Ta5VW2 (space group I4/mmm, no. 139) by DFT-r2SCAN → log moment slope with log volume 3.61, hydrostatic bulk modulus 210 GPa
Bi2NiF8 (space group C2/m) by r²SCAN+U+rVV10 → log moment slope with log volume 0.01, hydrostatic bulk modulus 37.3 GPa
CoAgAl2 (space group P4/mmm, no. 123) by DFT-r2SCAN → log moment slope with log volume 1.02, hydrostatic bulk modulus 132 GPa
FeRh5In4 (space group P4/mmm, no. 123) by DFT-r2SCAN → log moment slope with log volume 0.44, hydrostatic bulk modulus 177 GPa